{"compound": "Cu2HgSnTe2Se2", "space_group": "Fmm2", "method": "r2SCAN+rVV10", "V_zz(Hg) [×10²¹ V/m²]": -3.54, "EFG asymmetry parameter η at the Hg site": 0.63}
{"compound": "Cs4RhO5", "space_group": "I4", "method": "r2SCAN + SOC", "anisotropy constant K [MJ/m³]": -0.039, "MCA energy [meV per magnetic atom]": -0.056}
{"compound": "Y2Bi", "space_group": "I4/mmm", "method": "DFT (r2SCAN)", "Curie point temperature [K]": 245, "magnetic transition temperature (MFA) [K]": 499, "Curie-Weiss temperature θ_CW [K]": 499, "spin-wave stiffness constant D [meV Å²]": 364, "exchange stiffness A [pJ/m]": 2.0}
{"compound": "orthorhombic perovskite LaInO3", "system": "indium-on-lanthanum antisite, under the most favorable growth conditions for the defect", "method": "r2SCAN with HSE06 band edges", "formation energy with the Fermi level at midgap [eV]": 0.98}
{"compound": "Mg6Pd5Pt", "space_group": "Cmmm", "method": "DFT (r2SCAN)", "V_zz(Pt) [×10²¹ V/m²]": -5.96, "EFG asymmetry parameter η at the Pt site": 0.11}
{"compound": "Cr1 Fe1", "space_group": "Cmme", "method": "r2SCAN + SOC", "Fe orbital magnetic moment (spin quantization axis along a) [Bohr magnetons]": 0.046, "μ_orb of Fe (spins ∥ b) [Bohr magnetons]": 0.047}
{"compound": "Cl4 Cs2 O2 Os1", "space_group": "I4/mmm", "method": "r2SCAN+rVV10", "Os NQCC (absolute value) [MHz]": 1351, "maximum osmium nuclear quadrupole resonance (NQR) frequency [MHz]": 676}
{"compound": "Mg2Mn3ScS8", "space_group": "C2/m", "system": "neutral Mn vacancy, site 2a at 0 0 0, Mn-rich", "method": "DFT (r2SCAN)", "remark": "ends as Mg on Mn's site beside a vacancy of Mg", "defect formation enthalpy ΔH_f [eV]": 3.01}
{"compound": "NaLi3Si6", "space_group": "Pnma", "system": "holes", "method": "HSE06 + SOC", "Seebeck coefficient S at T = 900 K and doping concentration 1e+18 cm⁻³ [μV/K]": 55}
{"compound": "Fe2 Pd4 Pt3", "space_group": "C2/m", "method": "r2SCAN + SOC", "μ_orb of Fe (spins ∥ b) [Bohr magnetons]": 0.066, "Fe orbital moment for magnetization along [−0.20 0 1] [Bohr magnetons]": 0.076}
{"compound": "B2 Ba1 O7 Sb2", "space_group": "R32", "system": "antimony-on-barium antisite, under the most favorable growth conditions for the defect", "method": "r2SCAN with HSE06 band edges", "remark": "further charges may be stable", "defect formation energy of the +1 charge state for E_F at the valence band edge [eV]": 0.40}
{"compound": "Ba1 O3 Sn2", "space_group": "C2/c", "system": "barium-on-tin antisite, under the most favorable growth conditions for the defect", "method": "r2SCAN with HSE06 band edges", "defect formation energy of the 0 charge state for E_F at the valence band edge [eV]": 0.67}
{"compound": "F5 Ir1 Sr1", "space_group": "C2/c", "method": "DFT (r2SCAN)", "Ir NQCC (absolute value) [MHz]": 484, "maximum iridium nuclear quadrupole resonance (NQR) frequency [MHz]": 274}
{"compound": "CdSeO4·H2O", "space_group": "P21/c", "system": "at 300 K", "method": "DFT (r2SCAN)", "heat-capacity-weighted phonon–phonon linewidth in per cent of frequency": 3.3}
{"compound": "Cu2 Ga2 Ir1 Pd1 Ti2", "space_group": "P-4m2", "method": "DFT (r2SCAN)", "Ir NQCC (absolute value) [MHz]": 21.7, "maximum iridium nuclear quadrupole resonance (NQR) frequency [MHz]": 10.9}
{"compound": "Au1 Nb2 W1", "space_group": "Cmmm", "method": "DFT (r2SCAN)", "V_zz(W) [×10²¹ V/m²]": 7.26}
{"compound": "Mg1 Sc1 Y2", "space_group": "Cmmm", "method": "DFT (r2SCAN)", "V_zz(Y) [×10²¹ V/m²]": -1.58, "EFG asymmetry parameter η at the Y site": 0.74, "V_zz(Sc) [×10²¹ V/m²]": -2.49, "EFG asymmetry parameter η at the Sc site": 0.60, "Sc NQCC (absolute value) [MHz]": 13.2, "maximum scandium nuclear quadrupole resonance (NQR) frequency [MHz]": 2.73}
{"compound": "CaYIr2Ge4", "space_group": "Immm", "method": "DFT (r2SCAN)", "V_zz(Ir) [×10²¹ V/m²]": -20.5, "EFG asymmetry parameter η at the Ir site": 0.31, "Ir NQCC (absolute value) [MHz]": 404, "maximum iridium nuclear quadrupole resonance (NQR) frequency [MHz]": 205}
{"compound": "Ir1 Mg4 Pd3", "space_group": "P4/mmm", "system": "Ir-193 Moessbauer spectrometry", "method": "DFT (r2SCAN)", "Ir Mössbauer ΔE_Q [mm/s]": 1.21, "V_zz(Ir) [×10²¹ V/m²]": 7.81, "EFG asymmetry parameter η at the Ir site": 0.00}
{"compound": "Bi1 Cr2 Fe1 O8", "space_group": "C2/m", "method": "r2SCAN + SOC", "μ_orb of Fe (spins ∥ b) [Bohr magnetons]": 0.019, "Fe orbital moment for magnetization along [0.19 0 1] [Bohr magnetons]": 0.018, "Cr orbital moment for magnetization along [0.19 0 1] [Bohr magnetons]": -0.028}
{"compound": "Co1 Ir2 Ni1", "space_group": "C2/m", "method": "r2SCAN + SOC", "Co orbital moment for magnetization along [1 0 0.37] [Bohr magnetons]": 0.113, "Ni orbital moment for magnetization along [1 0 0.37] [Bohr magnetons]": 0.059, "Ir orbital moment for magnetization along [1 0 0.37] [Bohr magnetons]": 0.008, "μ_orb of Co (spins ∥ b) [Bohr magnetons]": 0.095, "μ_orb of Ni (spins ∥ b) [Bohr magnetons]": 0.016, "μ_orb of Ir (spins ∥ b) [Bohr magnetons]": 0.075}
{"compound": "Au1 Ga1 Y1", "space_group": "Pnma", "method": "DFT (r2SCAN)", "V_zz(Au) [×10²¹ V/m²]": 19.6, "EFG asymmetry parameter η at the Au site": 0.15, "Au NQCC (absolute value) [MHz]": 259, "maximum gold nuclear quadrupole resonance (NQR) frequency [MHz]": 130}
{"compound": "NpIr3B2", "space_group": "P6/mmm", "method": "DFT (r2SCAN)", "V_zz(Ir) [×10²¹ V/m²]": 9.33, "EFG asymmetry parameter η at the Ir site": 0.53, "Ir NQCC (absolute value) [MHz]": 184, "maximum iridium nuclear quadrupole resonance (NQR) frequency [MHz]": 96.2, "V_zz(B) [×10²¹ V/m²]": -0.12, "EFG asymmetry parameter η at the B site": 0.15}
{"compound": "Zr3CoIr2Ga2Al", "space_group": "Amm2", "method": "DFT (r2SCAN)", "V_zz(Ir) [×10²¹ V/m²]": 40.7, "EFG asymmetry parameter η at the Ir site": 0.16}
{"compound": "C2 Co1 Sm1", "space_group": "Amm2", "method": "DFT (r2SCAN)", "E above hull [meV atom⁻¹]": 16}
{"compound": "Mg1 Te5 Zn4", "space_group": "P3m1", "system": "n-type carriers", "method": "HSE06 + SOC", "Seebeck coefficient S at T = 300 K and doping concentration 1e+18 cm⁻³ [μV/K]": -244, "Seebeck coefficient S at T = 300 K and doping concentration 1e+19 cm⁻³ [μV/K]": -93, "Seebeck coefficient S at T = 300 K and doping concentration 1e+20 cm⁻³ [μV/K]": -45}
{"compound": "Au1 Ru4 Sc5", "space_group": "P4/mmm", "system": "Au-197 Moessbauer spectrometry", "method": "DFT (r2SCAN)", "Au Mössbauer ΔE_Q [mm/s]": -2.23, "V_zz(Au) [×10²¹ V/m²]": -21.0, "EFG asymmetry parameter η at the Au site": 0.00}
{"compound": "trigonal Hf2N2S (0001) covered by 6H SiC (0001)B", "method": "r2SCAN+rVV10 with HSE06 band edges", "E_v(SiC) - E_v(Hf2N2S) [eV]": 0.87, "E_c(SiC) - E_c(Hf2N2S) [eV]": 2.03}
{"compound": "Ag2 Se3 Si1", "space_group": "P2_1/c", "method": "r2SCAN + SOC", "remark": "The undoped crystal's own electrons and holes change the coefficient by 10 μV/K or more up to 10¹⁸ per cm³ at 900 K, and the second set's often at heavier doping and lower temperature too. Those values hang on the gap, and on giving electrons and holes the same relaxation time. r2SCAN usually makes a gap too narrow. HSE06 gives these bands a gap of 1.68 eV", "intrinsic electrical conductivity divided by the relaxation time at 600 K [×10¹⁸ per Ω m s]": 0.00011}
{"compound": "Cr1 Fe2 Ir1", "space_group": "I-4m2", "method": "r2SCAN + SOC", "m_L(Ir) with spins along the c direction [Bohr magnetons]": 0.069, "Cr orbital magnetic moment (spin quantization axis along a) [Bohr magnetons]": 0.019, "Ir orbital magnetic moment (spin quantization axis along a) [Bohr magnetons]": 0.083}
{"compound": "RbCr3S3", "space_group": "P63/m", "method": "r2SCAN + SOC", "m_L(Cr) with spins along the c direction [Bohr magnetons]": -0.012, "Cr orbital magnetic moment (spin quantization axis along a) [Bohr magnetons]": -0.010}
{"compound": "EuHBr", "space_group": "P4/nmm", "method": "r2SCAN + SOC", "m_L(Eu) with spins along the c direction [Bohr magnetons]": -0.031, "Eu orbital magnetic moment (spin quantization axis along a) [Bohr magnetons]": -0.021}